formula  case  theory  remark  adatom binding energy Eb, free-atom reference (positive = bound) [eV]
single Al adatom on H-terminated Si(111) (one H per surface Si atom)  adsorbed without reacting with the surface  rev-vdW-DF2  the same calculation in r2SCAN+rVV10 missed its lab check  0.87
single Co adatom on α-cristobalite SiO2(101) with 4.9 Si-CH3 per nm²  adsorbed without reacting with the surface  r²SCAN+rVV10  this method missed its lab check; rests on an intact structure that is metastable against reacting with the surface  0.54
lone Sb adatom on TiN(111) with a complete NH adlayer where the next N atoms would sit  adsorbed without reacting with the surface  r²SCAN+rVV10  this method missed its lab check; an idealized termination  0.37